Calculated properties

r²SCAN+rVV10 predicts that a neutral In atom on Si's site in hydrogen-terminated Si(001)-2×1 surface (in-plane supercell area of 2.36 nm²) has a mean length of the In atom's bonds to the host (in the sixth atomic layer) of 2.54 Å, a mean length of the In atom's bonds to the host (in the ninth atomic layer) of 2.53 Å and a mean length of the In atom's bonds to the host (in the top atomic layer, without that site's H) of 2.55 Å.